Relaxed structures from a DFT study of interstitial Cu at the Σ3 (112)[1-10] symmetric tilt grain boundary in rock-salt TiN

They can include metastable forms and reference structures, such as a clean host or a free molecule. Learned potentials proposed many of the starting structures, and made any amorphous part.

A slab (CuN120Ti120), relaxed in r2SCAN with the first 40 atoms held:
241
Lattice="5.9852 7.3304 0 -5.9852 7.3304 0 0 0 39.68" pbc="T T F"
N 0.75 2.449 18.361
N -2.242 9.779 18.361
N 0.75 9.779 18.361
N 3.743 9.779 18.361
Ti -2.242 6.079 18.452
Ti 0.75 6.079 18.452
Ti 3.743 6.079 18.452
Ti 0.75 13.409 18.452
Ti -0.746 1.208 19.021
Ti -3.738 8.538 19.021
Ti -0.746 8.538 19.021
Ti 2.247 8.538 19.021
N -3.738 4.833 19.073
N -0.746 4.833 19.073
N 2.247 4.832 19.073
N -0.746 12.163 19.073
Ti -2.242 3.813 20.274
Ti 0.75 3.812 20.274
N -5.235 7.529 20.27
N -2.242 7.529 20.27
N 0.75 7.529 20.27
N 3.743 7.529 20.27
Ti -2.242 11.143 20.274
Ti 0.75 11.143 20.274
Ti -0.746 1.197 21.525
N -3.738 4.823 21.477
N -0.746 4.823 21.477
N 2.247 4.823 21.477
Ti -3.738 8.526 21.525
Ti -0.746 8.527 21.525
Ti 2.247 8.527 21.525
N -0.746 12.153 21.477
Ti -2.242 6.064 22.105
Ti 0.75 6.064 22.105
Ti 3.743 6.064 22.105
Ti 0.75 13.394 22.105
N 0.75 2.441 22.181
N -2.242 9.771 22.181
N 0.75 9.771 22.181
N 3.743 9.771 22.181
N -2.25 4.746 6.495
N 3.752 4.746 6.495
N 0.751 4.767 6.493
N 0.751 12.036 6.508
Cu -5.233 8.129 6.75
Ti -0.747 3.742 7.145
Ti 2.25 3.742 7.145
Ti -0.745 11.039 7.178
Ti 2.247 11.04 7.178
N 0.751 2.401 7.931
Ti -2.243 5.985 7.947
Ti 3.746 5.985 7.947
Ti 0.751 5.99 7.97
N -2.232 9.697 7.978
N 0.751 9.682 7.968
N 3.735 9.697 7.978
Ti 0.751 13.286 7.963
Ti -0.778 1.224 8.844
N -3.722 4.852 8.831
N -0.746 4.859 8.822
N 2.248 4.859 8.822
Ti -3.706 8.554 8.845
Ti -0.739 8.575 8.82
Ti 2.24 8.575 8.82
N -0.76 12.182 8.831
Ti -2.233 3.636 9.747
Ti 0.751 3.613 9.721
N -5.234 7.301 9.687
N -2.243 7.302 9.656
N 0.751 7.304 9.668
N 3.745 7.302 9.656
Ti -2.251 10.966 9.747
Ti 0.751 10.966 9.762
Ti -3.74 6.089 10.545
Ti -0.753 6.099 10.543
Ti 2.253 6.099 10.543
N -0.745 9.707 10.546
N 2.247 9.707 10.546
Ti -0.744 13.419 10.545
N -0.745 2.386 10.552
N -3.738 9.717 10.552
Ti 0.751 1.175 11.417
N -2.241 4.858 11.434
N 0.751 4.855 11.424
N 3.743 4.858 11.433
Ti -2.244 8.498 11.4
Ti 0.751 8.49 11.406
Ti 3.746 8.498 11.4
N 0.751 12.187 11.439
Ti -0.744 3.618 12.287
Ti 2.245 3.617 12.287
N -3.737 7.286 12.283
N -0.746 7.285 12.282
N 2.247 7.286 12.283
N 5.239 7.287 12.284
Ti -0.746 10.948 12.298
Ti 2.246 10.948 12.297
N 0.751 2.399 13.144
N -2.242 9.729 13.144
N 0.751 9.727 13.142
N 3.744 9.729 13.144
Ti -2.24 6.052 13.151
Ti 0.75 6.058 13.159
Ti 3.741 6.052 13.151
Ti 0.75 13.382 13.15
Ti -0.744 1.189 14.022
N -3.738 4.85 14.023
N -0.746 4.85 14.022
N 2.248 4.85 14.021
Ti -3.737 8.52 14.022
Ti -0.745 8.519 14.015
Ti 2.249 8.518 14.015
N -0.746 12.181 14.023
Ti -2.241 3.625 14.864
Ti 0.752 3.625 14.852
N -5.234 7.281 14.866
N -2.241 7.281 14.867
N 0.751 7.281 14.866
N 3.744 7.281 14.866
Ti -2.241 10.955 14.864
Ti 0.751 10.953 14.863
N -0.745 2.407 15.725
N -3.738 9.737 15.725
N -0.746 9.736 15.723
N 2.248 9.736 15.724
Ti -3.739 6.084 15.779
Ti -0.746 6.084 15.78
Ti 2.249 6.084 15.78
Ti -0.744 13.414 15.779
Ti 0.752 1.179 16.57
N -2.242 4.863 16.621
N 0.751 4.863 16.62
N 3.744 4.863 16.621
Ti -2.24 8.508 16.57
Ti 0.751 8.506 16.567
Ti 3.743 8.508 16.57
N 0.751 12.192 16.622
Ti -0.745 3.625 17.487
Ti 2.248 3.626 17.486
N -3.739 7.269 17.475
N -0.745 7.269 17.476
N 2.246 7.269 17.476
N 5.24 7.269 17.475
Ti -0.745 10.956 17.488
Ti 2.247 10.956 17.488
Ti -0.745 3.608 23.06
Ti 2.248 3.608 23.06
N -3.738 7.259 23.071
N -0.745 7.259 23.071
N 2.247 7.259 23.071
N 5.24 7.259 23.071
Ti -0.745 10.939 23.061
Ti 2.248 10.939 23.06
N -2.241 4.85 23.927
N 0.751 4.85 23.927
N 3.744 4.85 23.927
N 0.751 12.18 23.927
Ti 0.752 1.169 23.973
Ti -2.241 8.499 23.973
Ti 0.752 8.499 23.973
Ti 3.744 8.499 23.973
N -0.745 2.391 24.826
Ti -3.737 6.076 24.762
Ti -0.744 6.076 24.762
Ti 2.249 6.076 24.762
N -3.737 9.721 24.826
N -0.745 9.721 24.826
N 2.248 9.721 24.826
Ti -0.744 13.407 24.762
Ti -2.241 3.616 25.684
Ti 0.752 3.616 25.684
N -5.233 7.265 25.681
N -2.241 7.265 25.681
N 0.752 7.264 25.681
N 3.745 7.265 25.681
Ti -2.241 10.946 25.684
Ti 0.752 10.946 25.684
Ti -0.745 1.16 26.533
N -3.737 4.832 26.524
N -0.745 4.832 26.524
N 2.248 4.832 26.524
Ti -3.737 8.49 26.533
Ti -0.745 8.49 26.533
Ti 2.248 8.49 26.533
N -0.745 12.163 26.524
N 0.752 2.388 27.402
Ti -2.241 6.034 27.387
Ti 0.752 6.034 27.387
Ti 3.745 6.034 27.387
N -2.241 9.718 27.402
N 0.752 9.718 27.402
N 3.744 9.718 27.402
Ti 0.752 13.364 27.387
N -3.737 7.282 28.248
N -0.744 7.282 28.248
N 2.248 7.282 28.248
N 5.241 7.282 28.248
Ti -0.744 3.589 28.286
Ti 2.248 3.59 28.286
Ti -0.744 10.92 28.286
Ti 2.248 10.92 28.286
Ti 0.751 1.187 29.134
N -2.24 4.802 29.135
N 0.752 4.802 29.135
N 3.745 4.802 29.135
Ti -2.241 8.517 29.134
Ti 0.751 8.517 29.134
Ti 3.744 8.517 29.134
N 0.752 12.133 29.136
Ti -3.737 6.054 29.931
Ti -0.744 6.054 29.931
Ti 2.249 6.054 29.931
Ti -0.744 13.384 29.931
N -0.744 2.397 30.018
N -3.737 9.727 30.018
N -0.744 9.727 30.018
N 2.249 9.727 30.018
N -5.233 7.284 30.847
N -2.24 7.284 30.847
N 0.753 7.284 30.847
N 3.745 7.284 30.847
Ti -2.24 3.67 30.864
Ti 0.753 3.67 30.864
Ti -2.24 11.001 30.864
Ti 0.753 11.001 30.864
Ti -0.744 1.076 31.708
N -3.736 4.781 31.722
N -0.744 4.781 31.722
N 2.249 4.781 31.722
Ti -3.737 8.406 31.708
Ti -0.744 8.406 31.708
Ti 2.249 8.406 31.708
N -0.744 12.112 31.722
Ti -2.24 6.154 32.512
Ti 0.752 6.154 32.511
Ti 3.745 6.154 32.512
Ti 0.753 13.484 32.512
N -3.736 7.17 33.173
N -0.744 7.17 33.173
N 2.249 7.17 33.173
N 5.242 7.17 33.173

A slab (CuN120Ti120), relaxed in r2SCAN with the first 40 atoms held:
241
Lattice="5.9852 7.3304 0 -5.9852 7.3304 0 0 0 39.68" pbc="T T F"
N 0.75 2.449 18.361
N -2.242 9.779 18.361
N 0.75 9.779 18.361
N 3.743 9.779 18.361
Ti -2.242 6.079 18.452
Ti 0.75 6.079 18.452
Ti 3.743 6.079 18.452
Ti 0.75 13.409 18.452
Ti -0.746 1.208 19.021
Ti -3.738 8.538 19.021
Ti -0.746 8.538 19.021
Ti 2.247 8.538 19.021
N -3.738 4.833 19.073
N -0.746 4.833 19.073
N 2.247 4.832 19.073
N -0.746 12.163 19.073
Ti -2.242 3.813 20.274
Ti 0.75 3.812 20.274
N -5.235 7.529 20.27
N -2.242 7.529 20.27
N 0.75 7.529 20.27
N 3.743 7.529 20.27
Ti -2.242 11.143 20.274
Ti 0.75 11.143 20.274
Ti -0.746 1.197 21.525
N -3.738 4.823 21.477
N -0.746 4.823 21.477
N 2.247 4.823 21.477
Ti -3.738 8.526 21.525
Ti -0.746 8.527 21.525
Ti 2.247 8.527 21.525
N -0.746 12.153 21.477
Ti -2.242 6.064 22.105
Ti 0.75 6.064 22.105
Ti 3.743 6.064 22.105
Ti 0.75 13.394 22.105
N 0.75 2.441 22.181
N -2.242 9.771 22.181
N 0.75 9.771 22.181
N 3.743 9.771 22.181
N -2.244 4.749 6.505
N 0.749 4.749 6.505
N 3.741 4.749 6.505
N 0.749 12.079 6.505
Ti -0.748 3.739 7.164
Ti 2.245 3.739 7.164
Ti -0.748 11.07 7.164
Ti 2.245 11.07 7.164
N 0.749 2.36 7.962
Ti -2.244 5.985 7.979
Ti 0.749 5.985 7.979
Ti 3.741 5.985 7.979
N -2.244 9.69 7.962
N 0.749 9.691 7.962
N 3.742 9.691 7.962
Ti 0.749 13.316 7.979
Ti -0.748 1.243 8.804
N -3.74 4.859 8.835
N -0.748 4.859 8.835
N 2.245 4.859 8.835
Ti -3.741 8.574 8.804
Ti -0.748 8.574 8.804
Ti 2.245 8.574 8.804
N -0.748 12.189 8.835
N -5.236 7.305 9.666
N -2.244 7.305 9.666
N 0.749 7.305 9.666
N 3.742 7.305 9.666
Ti -2.244 3.632 9.751
Ti 0.749 3.632 9.751
Ti -2.244 10.962 9.751
Ti 0.749 10.962 9.751
N -0.747 2.374 10.54
Ti -3.741 6.089 10.546
Ti -0.748 6.089 10.546
Ti 2.244 6.089 10.546
N -3.74 9.704 10.54
N -0.747 9.704 10.54
N 2.245 9.704 10.54
Ti -0.748 13.419 10.546
Ti 0.749 1.161 11.395
N -2.243 4.854 11.434
N 0.749 4.854 11.434
N 3.742 4.854 11.434
Ti -2.244 8.492 11.395
Ti 0.749 8.492 11.395
Ti 3.742 8.492 11.395
N 0.749 12.184 11.434
Ti -0.748 3.614 12.298
Ti 2.245 3.614 12.298
N -3.74 7.286 12.283
N -0.747 7.286 12.283
N 2.245 7.286 12.283
N 5.238 7.286 12.283
Ti -0.748 10.945 12.298
Ti 2.245 10.945 12.297
N 0.749 2.395 13.141
Ti -2.244 6.051 13.15
Ti 0.749 6.051 13.15
Ti 3.741 6.051 13.15
N -2.243 9.725 13.141
N 0.749 9.725 13.141
N 3.742 9.725 13.141
Ti 0.749 13.382 13.15
Ti -0.746 1.19 14.017
N -3.74 4.849 14.022
N -0.747 4.849 14.022
N 2.246 4.849 14.022
Ti -3.739 8.52 14.017
Ti -0.746 8.52 14.017
Ti 2.247 8.52 14.017
N -0.747 12.179 14.022
Ti -2.242 3.621 14.861
Ti 0.75 3.622 14.861
N -5.235 7.28 14.865
N -2.242 7.28 14.865
N 0.75 7.28 14.865
N 3.743 7.28 14.865
Ti -2.242 10.952 14.861
Ti 0.75 10.952 14.861
N -0.746 2.405 15.724
N -3.739 9.735 15.724
N -0.746 9.735 15.724
N 2.246 9.735 15.724
Ti -3.739 6.082 15.779
Ti -0.746 6.082 15.779
Ti 2.247 6.082 15.779
Ti -0.746 13.413 15.779
Ti 0.751 1.176 16.569
N -2.242 4.862 16.621
N 0.75 4.861 16.621
N 3.743 4.862 16.621
Ti -2.242 8.507 16.569
Ti 0.751 8.507 16.569
Ti 3.743 8.507 16.569
N 0.75 12.192 16.621
Ti -0.746 3.625 17.488
Ti 2.247 3.625 17.488
N -3.739 7.269 17.475
N -0.746 7.268 17.475
N 2.246 7.268 17.475
N 5.239 7.269 17.475
Ti -0.746 10.956 17.487
Ti 2.247 10.956 17.488
Ti -0.746 3.61 23.062
Ti 2.248 3.61 23.061
N -3.738 7.261 23.071
N -0.746 7.261 23.071
N 2.246 7.261 23.071
N 5.239 7.261 23.071
Ti -0.745 10.94 23.061
Ti 2.247 10.94 23.06
N -2.242 4.853 23.927
N 0.75 4.853 23.927
N 3.743 4.853 23.927
N 0.75 12.183 23.927
Ti 0.751 1.172 23.975
Ti -2.242 8.502 23.974
Ti 0.751 8.502 23.974
Ti 3.743 8.502 23.974
N -0.746 2.396 24.826
Ti -3.737 6.079 24.763
Ti -0.745 6.082 24.763
Ti 2.247 6.081 24.763
N -3.739 9.726 24.826
N -0.746 9.725 24.826
N 2.247 9.726 24.826
Ti -0.747 13.409 24.763
Ti -2.24 3.622 25.685
Ti 0.75 3.626 25.684
N -5.235 7.27 25.68
N -2.243 7.27 25.682
N 0.75 7.269 25.683
N 3.743 7.27 25.681
Ti -2.245 10.952 25.684
Ti 0.75 10.951 25.683
Ti -0.747 1.17 26.532
N -3.738 4.838 26.523
N -0.746 4.837 26.529
N 2.245 4.837 26.529
Ti -3.738 8.5 26.532
Ti -0.748 8.497 26.534
Ti 2.247 8.496 26.535
N -0.748 12.168 26.523
N 0.749 2.394 27.403
Ti -2.24 6.04 27.387
Ti 0.749 6.042 27.391
Ti 3.739 6.04 27.387
N -2.244 9.726 27.403
N 0.749 9.726 27.403
N 3.742 9.726 27.403
Ti 0.749 13.371 27.383
N -3.736 7.29 28.242
N -0.743 7.288 28.249
N 2.242 7.288 28.249
N 5.235 7.29 28.242
Ti -0.743 3.592 28.299
Ti 2.242 3.591 28.299
Ti -0.75 10.928 28.281
Ti 2.248 10.928 28.281
Ti 0.749 1.186 29.131
N -2.242 4.81 29.137
N 0.749 4.814 29.146
N 3.741 4.81 29.137
Ti -2.234 8.523 29.132
Ti 0.748 8.53 29.138
Ti 3.731 8.524 29.132
N 0.749 12.14 29.129
Ti -3.737 6.065 29.927
Ti -0.747 6.064 29.943
Ti 2.244 6.064 29.943
Ti -0.751 13.395 29.926
N -0.743 2.412 30.027
N -3.744 9.742 30.027
N -0.749 9.738 30.015
N 2.248 9.738 30.015
N -5.236 7.285 30.823
N -2.232 7.285 30.844
N 3.729 7.285 30.844
Ti 0.749 10.995 30.847
Ti -2.255 3.69 30.867
Ti 0.749 3.696 30.91
N 0.749 7.296 30.858
Ti -2.232 11.02 30.867
Ti -0.755 1.1 31.654
N -3.738 4.797 31.734
N -0.746 4.809 31.725
N 2.245 4.808 31.725
Ti -3.733 8.431 31.654
Ti -0.75 8.42 31.714
Ti 2.247 8.419 31.713
N -0.748 12.127 31.733
Ti 0.748 13.428 32.441
Ti -2.262 6.18 32.517
Ti 0.748 6.18 32.535
Ti 3.759 6.18 32.517
N -3.746 7.202 33.235
N -0.753 7.192 33.183
N 2.251 7.192 33.183
N 5.244 7.201 33.235
Cu 0.748 1.042 33.738
